DFT results

ZrNb3C3 in R3m, Ti substituting for Zr, 1 in 4 by PBEsol → ΔE_sub -0.11 eV
NbRhNi₂ intermetallic in Pmmn, #59, (1 0 0) slab, 8.5 Å film by HSE06 → calculated energy band gap 0.00 eV
AgBiW2O8 in C2/m, neutral Ag interstitial, 24-atom cell, from the pure elements by r2SCAN → formation energy 2.62 eV
PdSnSe2 in R-3m, (11-20) surface, 5.9 Å film by PET-OMat-S (machine-learned potential) → surface energy per unit area 0.31 J/m^2
PtAu₃ intermetallic in Pmmm, #47, neutral Pt-on-Au antisite defect (next to 8 Au and 4 Pt), 32-atom cell by r2SCAN → average DOS within approximately ±0.4 eV of the Fermi level 0.432 states/eV per atom
YHf₂N₃ (yttrium hafnium nitride), (11-20) film, about 10 Å thick (on the ordered crystal's own axes) by PBEsol → average DOS within approximately ±0.2 eV of the Fermi level 0.453 states/eV per atom
ZrO₂ (zirconium oxide) in P4₂/nmc, #137 by HSE06 → calculated maximum gap around the Fermi energy 5.742 eV, calculated energy separation between the highest filled and lowest empty states 5.742 eV [experiment: band gap = 5.8 eV (tetragonal)]
Sr2Pt4Ga3As in C222, neutral Ga vacancy (5-fold site), 30-atom cell by r2SCAN → mean outward displacement of first-shell atoms from the defect site -0.036 angstrom, largest displacement of a host atom 0.376 angstrom
ScYAsSe in R3m, #160 by mBEEF → average DOS within approximately ±0.4 eV of the Fermi level 0.459 states/eV per atom
MnRh₂Ga intermetallic in P4/mmm, #123, substitutional In on the Ga site, 1 in 8 by r2SCAN → average DOS within approximately ±0.4 eV of the Fermi level 0.476 states/eV per atom, spin polarisation near the Fermi level 42.58 %, net μ_spin per cell 35.96 μB, largest atomic spin magnetic moment 3.983 μB
Nb5In2 in C2/m by TM → average DOS within approximately ±0.2 eV of the Fermi level 0.909 states/eV per atom
Hf₃Pt₂NiAl₃ intermetallic in P-62m, #189, (10-10) slab, 18.3 Å film by PBEsol → surface energy per unit area 2.27 J/m^2
SnPb₅S₅Se in P3m1, #156, substitutional Bi on the Sn site, 1 in 4 by WC (remark: doubtful: it includes the strain energy of another functional's geometry) → ΔE_sub 0.43 eV
In₃AlN₄ (indium aluminum nitride) in R-3m, #166, (11-20) slab, 6.4 Å film by vdW-DF3-opt1 (remark: doubtful: it includes the strain energy of another functional's geometry) → surface energy per unit area 1.67 J/m^2
Li₈Ba₂Bi₃Sb (lithium barium bismuth antimonide) in Pm, #6 by PET-OMAD-S+D3(BJ) (machine-learned potential) → modulus of rigidity (Hill average) 23.08 GPa, polycrystalline Young's modulus (Hill) 55.53 GPa, frequency of the highest optical mode at Γ in the computed cell 400.2 1/cm, enthalpy of mixing ΔH_mix from the R-3m end members Li₄BaBi₂ and Li₄BaSb₂ 0.634 meV per atom, VRH Poisson's ratio 0.203, aggregate compressional wave velocity VP 3.352 km/s
Ba2Ga3Sn in Pmm2 by r2SCAN → length of lattice vector a 4.504 angstrom, length of lattice vector b 5.174 angstrom, c lattice constant 7.822 angstrom